Computed values

When Cs3Rh2F9 in P63/mmc (at 300 K) is calculated with r2SCAN meta-GGA, the lattice thermal conductivity κL of an individual 100 nm crystallite along the a axis is 0.48 W/(m·K), the b-axis lattice thermal conductivity of a single 100 nm grain is 0.48 W/(m·K) and the κL ∥ c (within one 100 nm grain) is 0.62 W/(m·K).
We ran r2SCAN meta-GGA on orthorhombic BeSiN2 in Pna21 and found that its NLO coefficient d_powder is 1.11 pm/V, its largest second-harmonic generation d coefficient for all-parallel polarisations is 1.36 pm/V and its nonlinear optical Miller delta δM is 0.032 pm/V.